Simulation summary

the transition state of the gas-phase protolysis ZrCl2I2 + HI → ZrClI3 + HCl, singlet path by ωB97X-D3(BJ) -> magnitude of the imaginary wavenumber 475 1/cm, Hirshfeld partial charge summed over the first reactant's atoms -0.05 e
the transition state of the gas-phase ligand exchange MoO2I2 + SiCl4 → MoO2ClI + SiCl3I, singlet path by ωB97X-D3(BJ) -> magnitude of the imaginary wavenumber 56 1/cm, Hirshfeld partial charge summed over the first reactant's atoms 0.10 e